Relaxed structures from a DFT study of the reaction ZrCl4 → ZrCl3* + Cl* (dissociative adsorption) on bare anatase TiO2(101)

They can include metastable forms, forms that only their symmetry keeps from distorting, and reference structures, such as a clean host or a free molecule. Many lattices were held, and may come from another functional. Learned potentials proposed many of the starting structures, and made any amorphous part.

A slab (4 Cl, 96 O, 48 Ti and 1 Zr atoms), relaxed in r2SCAN+rVV10 with the first 36 atoms held:
149
Lattice="11.3252 0 0 0 10.2475 0 0 0 30" pbc="T T F"
O 3.773 1.525 6
O 7.548 1.525 6
O 11.323 1.525 6
O 1.885 6.649 6
O 5.661 6.649 6
O 9.436 6.649 6
O 1.886 3.627 6.66
O 5.661 3.627 6.66
O 9.436 3.627 6.66
O 3.773 8.751 6.66
O 7.548 8.751 6.66
O 11.323 8.751 6.66
Ti 3.774 3.12 6.878
Ti 7.549 3.12 6.878
Ti 11.324 3.12 6.878
Ti 1.886 8.243 6.878
Ti 5.661 8.243 6.878
Ti 9.436 8.243 6.878
Ti 3.773 0.345 7.408
Ti 7.548 0.345 7.408
Ti 11.323 0.345 7.408
O 3.773 5.083 7.402
O 7.548 5.083 7.402
O 11.323 5.083 7.402
Ti 1.885 5.469 7.408
Ti 5.66 5.469 7.408
Ti 9.435 5.469 7.408
O 1.886 10.207 7.402
O 5.661 10.207 7.402
O 9.436 10.207 7.402
O 3.773 2.171 8.378
O 7.549 2.171 8.378
O 11.324 2.171 8.378
O 1.886 7.295 8.378
O 5.661 7.295 8.378
O 9.436 7.295 8.378
O 5.661 5.044 9.449
O 9.436 5.044 9.449
O 1.886 5.043 9.453
O 3.773 10.161 9.459
O 7.548 10.163 9.453
O 11.324 10.161 9.459
Ti 3.777 1.662 10.321
Ti 7.549 1.671 10.322
Ti 11.32 1.662 10.321
Ti 1.886 6.797 10.305
Ti 5.661 6.8 10.319
Ti 9.436 6.8 10.319
O 1.886 2.067 10.371
O 5.661 2.07 10.371
O 9.437 2.069 10.371
O 0.001 7.198 10.372
O 3.771 7.199 10.373
O 7.549 7.2 10.369
O -0.001 3.566 10.934
O 3.773 3.566 10.934
O 7.549 3.567 10.941
Ti 1.886 3.932 10.995
Ti 5.66 3.952 10.988
Ti 9.438 3.952 10.988
O 1.886 8.689 10.955
O 5.66 8.691 10.954
O 9.438 8.691 10.954
Ti 0.001 9.074 11.013
Ti 3.772 9.074 11.014
Ti 7.549 9.078 10.998
O 7.549 0.614 11.843
O 1.887 5.737 11.84
O 5.659 5.742 11.839
O 9.439 5.742 11.839
O 0.001 0.613 11.851
O 3.771 0.613 11.851
O 1.886 3.528 12.961
O 5.649 3.545 12.951
O 9.449 3.545 12.951
O 0.002 8.658 12.987
O 3.77 8.657 12.988
O 7.549 8.665 12.97
Ti 3.781 0.191 13.822
Ti 7.549 0.203 13.816
Ti 11.316 0.191 13.822
Ti 1.886 5.348 13.751
Ti 5.661 5.34 13.801
Ti 9.437 5.34 13.802
O 7.549 5.731 13.846
O 1.886 0.589 13.871
O 5.66 0.587 13.863
O 9.438 0.586 13.864
O 0.002 5.725 13.861
O 3.77 5.726 13.862
O 7.549 2.09 14.403
O 3.775 2.079 14.452
O 11.323 2.079 14.451
Ti 1.886 2.448 14.504
Ti 5.662 2.489 14.475
Ti 9.436 2.49 14.476
O 1.886 7.2 14.476
O 5.66 7.208 14.457
O 9.438 7.208 14.456
Ti 0 7.604 14.54
Ti 3.773 7.603 14.542
Ti 7.549 7.612 14.5
O 1.886 4.255 15.312
O 5.674 4.251 15.329
O 9.425 4.251 15.33
O 0.007 9.374 15.369
O 3.766 9.375 15.369
O 7.549 9.378 15.357
O 5.697 2.019 16.417
O 9.402 2.019 16.418
O 7.551 7.141 16.446
O 1.885 2.037 16.491
O 3.797 7.147 16.491
O 11.299 7.146 16.491
Ti 1.887 3.962 17.208
O 3.781 4.278 17.314
O 11.318 4.276 17.317
Ti 5.659 3.864 17.366
Ti 9.439 3.863 17.368
O 7.55 4.248 17.363
Ti 3.792 8.975 17.41
Ti 7.549 8.966 17.409
Ti 11.306 8.975 17.411
O 1.886 9.428 17.427
O 5.662 9.359 17.401
O 9.435 9.359 17.402
Ti 5.672 1.088 17.924
Ti 9.425 1.087 17.925
Ti 7.55 6.193 17.948
Ti 1.886 1.035 18.025
Ti 3.791 6.201 18.037
Ti 11.307 6.201 18.034
O 3.792 0.608 18.11
O 11.306 0.608 18.112
O 1.886 5.722 18.077
O 7.549 0.567 18.163
O 5.677 5.694 18.156
O 9.423 5.691 18.162
O 5.641 2.693 18.783
O 9.455 2.692 18.784
O 1.895 2.877 18.798
O 0.005 7.835 18.841
O 3.767 7.837 18.841
O 7.548 7.802 18.815
Cl 1.889 0.792 20.602
Cl 0.027 4.831 20.595
Cl 3.753 4.857 20.579
Zr 1.9 3.347 20.768
Cl 1.936 2.994 23.099

A slab (4 Cl, 96 O, 48 Ti and 1 Zr atoms), relaxed in r2SCAN+rVV10 with the first 36 atoms held:
149
Lattice="11.3252 0 0 0 10.2475 0 0 0 30" pbc="T T F"
O 3.773 1.525 6
O 7.548 1.525 6
O 11.323 1.525 6
O 1.886 6.649 6
O 5.661 6.649 6
O 9.436 6.649 6
O 1.886 3.627 6.66
O 5.661 3.627 6.66
O 9.436 3.627 6.66
O 3.773 8.751 6.66
O 7.548 8.751 6.66
O 11.323 8.751 6.66
Ti 3.774 3.12 6.878
Ti 7.549 3.12 6.878
Ti 11.324 3.12 6.878
Ti 1.886 8.243 6.878
Ti 5.661 8.243 6.878
Ti 9.436 8.243 6.878
Ti 3.773 0.345 7.408
Ti 7.548 0.345 7.408
Ti 11.323 0.345 7.408
O 3.773 5.083 7.402
O 7.548 5.083 7.402
O 11.324 5.083 7.402
Ti 1.885 5.469 7.408
Ti 5.66 5.469 7.408
Ti 9.435 5.469 7.408
O 1.886 10.207 7.402
O 5.661 10.207 7.402
O 9.436 10.207 7.402
O 3.774 2.171 8.378
O 7.549 2.171 8.378
O 11.324 2.171 8.378
O 1.886 7.295 8.378
O 5.661 7.295 8.378
O 9.436 7.295 8.378
O 3.772 10.166 9.448
O 7.55 10.166 9.448
O 1.886 5.039 9.456
O 5.661 5.04 9.45
O 9.436 5.038 9.456
O 11.324 10.163 9.461
Ti -0.001 1.657 10.318
Ti 3.775 1.675 10.319
Ti 7.548 1.674 10.319
Ti 1.886 6.791 10.311
Ti 5.662 6.798 10.319
Ti 9.44 6.79 10.312
O 1.886 2.071 10.37
O 5.662 2.075 10.368
O 9.437 2.071 10.371
O -0.001 7.193 10.374
O 3.771 7.194 10.368
O 7.552 7.194 10.367
O -0.001 3.564 10.944
O 1.884 8.688 10.943
O 5.661 8.69 10.94
O 9.438 8.688 10.943
O 3.773 3.564 10.953
O 7.55 3.565 10.952
Ti 1.881 3.94 11.007
Ti 9.441 3.94 11.007
Ti 5.662 3.955 10.993
Ti 3.77 9.075 10.986
Ti 7.551 9.073 10.986
Ti 11.323 9.069 11.023
O 3.772 0.614 11.838
O 7.552 0.614 11.838
O 1.88 5.735 11.845
O 5.662 5.741 11.839
O 9.443 5.735 11.845
O 0 0.617 11.853
O 1.869 3.529 12.979
O 5.662 3.548 12.963
O 9.453 3.528 12.98
O 3.768 8.664 12.952
O 7.556 8.664 12.951
O 11.324 8.66 12.983
Ti 3.777 0.206 13.801
Ti 7.543 0.209 13.799
Ti 11.323 0.192 13.815
Ti 1.885 5.33 13.78
Ti 5.664 5.334 13.81
Ti 9.44 5.329 13.782
O 3.773 5.719 13.845
O 7.551 5.718 13.846
O 1.885 0.598 13.871
O 5.661 0.588 13.859
O 9.439 0.6 13.87
O -0.001 5.709 13.883
O 3.782 2.084 14.417
O 7.541 2.083 14.418
O 1.886 7.202 14.449
O 5.662 7.213 14.416
O 9.438 7.203 14.448
O -0.001 2.072 14.526
Ti 1.889 2.46 14.535
Ti 5.659 2.492 14.488
Ti 9.431 2.459 14.535
Ti 3.771 7.605 14.474
Ti 7.553 7.608 14.474
Ti 11.323 7.591 14.556
O 1.916 4.261 15.342
O 9.407 4.261 15.342
O 3.771 9.367 15.336
O 7.554 9.368 15.335
O 5.661 4.257 15.355
O 11.322 9.379 15.35
O 5.662 2.021 16.431
O 3.81 7.134 16.423
O 7.516 7.135 16.423
O 2.012 2.055 16.493
O 9.312 2.055 16.493
O 11.324 7.177 16.492
O -0.001 4.365 17.211
Ti 1.86 3.922 17.281
Ti 9.465 3.922 17.282
Ti 5.662 3.843 17.401
O 3.765 4.219 17.431
O 7.558 4.218 17.43
Ti -0.001 8.967 17.367
Ti 3.797 8.957 17.366
Ti 7.525 8.957 17.366
O 5.661 9.345 17.357
O 1.894 9.408 17.364
O 9.428 9.408 17.367
Ti 5.661 1.077 17.933
Ti 3.784 6.196 17.934
Ti 7.54 6.196 17.934
O -0.001 0.656 17.995
Ti 1.928 0.998 17.999
Ti 9.395 0.997 17.999
O 3.804 0.567 18.126
O 7.519 0.568 18.126
O 1.91 5.734 18.073
O 9.414 5.733 18.075
Ti -0.001 6.21 18.106
O 5.662 5.681 18.159
O 5.661 2.667 18.808
O 1.541 2.796 18.799
O 9.783 2.795 18.8
O 3.772 7.809 18.785
O 7.551 7.809 18.785
O 0 7.885 18.828
Zr -0.001 2.422 20.158
Cl 0 5.005 20.337
Cl 1.72 0.511 20.425
Cl 9.607 0.508 20.424
Cl 11.319 2.611 22.503

A slab (4 Cl, 96 O, 48 Ti and 1 Zr atoms), relaxed in r2SCAN+rVV10 with the first 36 atoms held:
149
Lattice="11.3252 0 0 0 10.2475 0 0 0 30" pbc="T T F"
O 3.773 1.525 6
O 7.548 1.525 6
O 11.323 1.525 6
O 1.885 6.649 6
O 5.661 6.649 6
O 9.436 6.649 6
O 1.886 3.627 6.66
O 5.661 3.627 6.66
O 9.436 3.627 6.66
O 3.773 8.751 6.66
O 7.548 8.751 6.66
O 11.323 8.751 6.66
Ti 3.774 3.12 6.878
Ti 7.549 3.12 6.878
Ti 11.324 3.12 6.878
Ti 1.886 8.243 6.878
Ti 5.661 8.243 6.878
Ti 9.436 8.243 6.878
Ti 3.773 0.345 7.408
Ti 7.548 0.345 7.408
Ti 11.323 0.345 7.408
O 3.773 5.083 7.402
O 7.548 5.083 7.402
O 11.323 5.083 7.402
Ti 1.885 5.469 7.408
Ti 5.66 5.469 7.408
Ti 9.435 5.469 7.408
O 1.886 10.207 7.402
O 5.661 10.207 7.402
O 9.436 10.207 7.402
O 3.773 2.171 8.378
O 7.549 2.171 8.378
O 11.324 2.171 8.378
O 1.886 7.295 8.378
O 5.661 7.295 8.378
O 9.436 7.295 8.378
O 1.885 5.047 9.447
O 5.663 5.045 9.448
O 9.435 5.042 9.454
O 0 10.158 9.461
O 3.772 10.157 9.462
O 7.549 10.161 9.452
Ti 3.776 1.638 10.312
Ti 0 1.659 10.322
Ti 7.545 1.671 10.321
Ti 1.887 6.81 10.308
Ti 5.661 6.8 10.318
Ti 9.438 6.793 10.309
O 1.887 2.065 10.372
O 5.66 2.067 10.37
O 9.437 2.063 10.373
O 3.772 7.197 10.373
O 7.552 7.195 10.372
O 11.323 7.198 10.372
O 3.773 3.568 10.931
O 7.55 3.563 10.933
O 11.324 3.562 10.927
Ti 1.893 3.939 10.971
Ti 5.652 3.947 10.983
Ti 9.438 3.933 10.998
O 1.883 8.688 10.96
O 5.663 8.688 10.954
O 9.438 8.689 10.953
Ti 7.55 9.075 10.994
Ti 11.32 9.075 11.018
Ti 3.775 9.061 11.055
O 3.777 0.61 11.847
O 7.549 0.612 11.844
O 1.887 5.749 11.838
O 5.654 5.744 11.84
O 9.445 5.735 11.843
O 11.32 0.609 11.853
O 1.867 3.556 12.933
O 5.672 3.55 12.94
O 9.441 3.529 12.965
O 3.771 8.653 12.999
O 7.553 8.659 12.966
O 11.324 8.651 13.001
Ti 3.781 0.139 13.809
Ti 7.538 0.202 13.811
Ti 11.321 0.182 13.828
Ti 5.659 5.342 13.793
Ti 9.445 5.334 13.763
Ti 1.888 5.378 13.751
O 1.885 0.579 13.854
O 5.661 0.567 13.867
O 9.437 0.583 13.869
O 3.77 5.721 13.884
O 7.556 5.72 13.855
O 11.324 5.73 13.877
O 3.777 2.096 14.349
O 7.542 2.076 14.42
Ti 1.903 2.456 14.415
O 0 2.072 14.46
Ti 9.436 2.446 14.514
Ti 5.644 2.48 14.455
O 1.88 7.201 14.494
O 5.665 7.204 14.454
O 9.439 7.203 14.462
Ti 7.553 7.603 14.487
Ti 11.316 7.609 14.567
Ti 3.779 7.566 14.676
O 5.666 4.24 15.323
O 9.449 4.247 15.326
O 1.884 4.254 15.309
O 3.764 9.392 15.385
O 7.563 9.37 15.358
O 11.32 9.386 15.384
O 1.998 2.036 16.368
O 5.6 2.005 16.396
O 7.537 7.149 16.438
O 9.37 2.015 16.475
O 3.802 7.152 16.527
O 11.291 7.18 16.539
Ti 9.429 3.904 17.244
Ti 1.913 3.963 17.195
Ti 5.65 3.867 17.338
O 0.009 4.251 17.323
O 3.766 4.242 17.368
O 7.553 4.226 17.354
Ti 0.008 8.927 17.438
Ti 3.792 8.857 17.405
Ti 7.506 8.951 17.375
O 5.658 9.33 17.419
O 1.867 9.378 17.397
O 9.466 9.436 17.436
Ti 1.98 1.031 17.812
Ti 5.61 1.096 17.914
Ti 7.541 6.192 17.941
Ti 9.316 1.001 18.025
O 1.875 5.722 18.025
O 7.498 0.593 18.094
O 5.69 5.689 18.116
O 9.419 5.702 18.076
Ti 11.317 6.171 18.108
O 3.775 0.573 18.16
O 0.083 0.748 18.252
Ti 3.782 6.093 18.391
O 1.755 2.677 18.783
O 5.667 2.689 18.759
O 9.606 2.804 18.787
O 7.567 7.807 18.793
O 0.008 7.831 18.881
O 3.755 7.847 18.894
Zr 0.034 2.431 19.84
Cl 11.307 4.861 20.421
Cl 3.713 5.197 20.422
Cl 9.566 0.591 20.459
Cl 1.059 1.748 21.841

A slab (4 Cl, 96 O, 48 Ti and 1 Zr atoms), relaxed in r2SCAN+rVV10 with the first 36 atoms held:
149
Lattice="11.3252 0 0 0 10.2475 0 0 0 30" pbc="T T F"
O 3.773 1.525 6
O 7.548 1.525 6
O 11.323 1.525 6
O 1.885 6.649 6
O 5.661 6.649 6
O 9.436 6.649 6
O 1.886 3.627 6.66
O 5.661 3.627 6.66
O 9.436 3.627 6.66
O 3.773 8.751 6.66
O 7.548 8.751 6.66
O 11.323 8.751 6.66
Ti 3.774 3.12 6.878
Ti 7.549 3.12 6.878
Ti 11.324 3.12 6.878
Ti 1.886 8.243 6.878
Ti 5.661 8.243 6.878
Ti 9.436 8.243 6.878
Ti 3.773 0.345 7.408
Ti 7.548 0.345 7.408
Ti 11.323 0.345 7.408
O 3.773 5.083 7.402
O 7.548 5.083 7.402
O 11.323 5.083 7.402
Ti 1.885 5.469 7.408
Ti 5.66 5.469 7.408
Ti 9.435 5.469 7.408
O 1.886 10.207 7.402
O 5.661 10.207 7.402
O 9.436 10.207 7.402
O 3.773 2.171 8.378
O 7.549 2.171 8.378
O 11.324 2.171 8.378
O 1.886 7.295 8.378
O 5.661 7.295 8.378
O 9.436 7.295 8.378
O 5.66 5.042 9.45
O 9.438 5.042 9.45
O 7.549 10.164 9.449
O 1.886 5.037 9.455
O -0.001 10.162 9.461
O 3.773 10.162 9.46
Ti 3.777 1.659 10.319
Ti 7.549 1.673 10.32
Ti 11.322 1.658 10.319
Ti 1.888 6.789 10.299
Ti 5.662 6.799 10.318
Ti 9.438 6.798 10.318
O 1.887 2.066 10.371
O 5.66 2.069 10.372
O 9.438 2.069 10.373
O 0.003 7.195 10.374
O 3.77 7.195 10.373
O 7.549 7.198 10.366
O 0 3.563 10.94
O 3.773 3.563 10.941
O 7.549 3.565 10.942
O 5.66 8.69 10.948
O 9.438 8.69 10.948
Ti 1.886 3.926 11.009
Ti 5.658 3.951 10.99
Ti 9.44 3.95 10.99
O 1.886 8.685 10.952
Ti 0.002 9.068 11.019
Ti 3.768 9.069 11.018
Ti 7.548 9.076 10.99
O 7.55 0.613 11.837
O 1.886 5.73 11.837
O 5.66 5.743 11.839
O 9.438 5.742 11.838
O 0.012 0.614 11.854
O 3.762 0.614 11.853
O 1.887 3.523 12.988
O 5.648 3.546 12.953
O 9.451 3.545 12.953
O 3.776 8.659 12.983
O 7.55 8.664 12.959
O 11.324 8.659 12.983
Ti 1.888 5.336 13.737
Ti 3.782 0.191 13.813
Ti 7.549 0.212 13.807
Ti 11.317 0.191 13.813
Ti 5.661 5.344 13.8
Ti 9.441 5.343 13.801
O 7.55 5.735 13.844
O 1.887 0.591 13.903
O 5.657 0.595 13.856
O 9.442 0.596 13.856
O 0.003 5.719 13.86
O 3.771 5.718 13.86
O 7.549 2.094 14.397
O 1.887 7.209 14.425
O 0.001 2.078 14.473
O 3.774 2.078 14.472
Ti 5.658 2.489 14.478
Ti 9.436 2.488 14.478
O 5.656 7.205 14.468
O 9.445 7.206 14.467
Ti 0.008 7.593 14.547
Ti 3.764 7.591 14.546
Ti 7.55 7.616 14.487
Ti 1.884 2.437 14.567
O 1.886 4.289 15.337
O 5.666 4.258 15.329
O 9.433 4.259 15.33
O 7.55 9.391 15.34
O 3.782 9.367 15.357
O 11.317 9.367 15.358
O 5.714 2.041 16.42
O 9.388 2.041 16.419
O 7.552 7.169 16.423
O 0.084 7.131 16.494
O 3.691 7.132 16.493
O 1.887 2.093 16.564
Ti 1.889 3.855 17.173
Ti 5.65 3.883 17.353
Ti 9.452 3.883 17.354
O 0.021 4.299 17.356
O 3.754 4.299 17.355
O 7.55 4.26 17.391
Ti 3.794 9.009 17.372
Ti 7.549 8.992 17.395
Ti 11.305 9.009 17.374
O 5.67 9.381 17.366
O 9.429 9.381 17.367
O 1.887 9.464 17.399
Ti 5.676 1.11 17.932
Ti 9.424 1.109 17.932
Ti 7.55 6.218 17.914
O 3.812 0.627 18.086
O 11.288 0.627 18.087
O 5.669 5.744 18.071
O 9.433 5.743 18.074
Ti 3.804 6.233 18.079
Ti 11.296 6.231 18.079
O 7.55 0.58 18.179
Ti 1.888 0.941 18.27
O 1.889 5.598 18.452
O 5.626 2.724 18.777
O 9.473 2.724 18.777
O 7.55 7.814 18.797
O 3.791 7.894 18.817
O 11.311 7.894 18.818
O 1.889 2.875 18.959
Zr 1.892 4.271 20.312
Cl 1.888 0.233 20.392
Cl 4.039 5.342 20.592
Cl 11.071 5.342 20.596
Cl 1.895 3.175 22.377
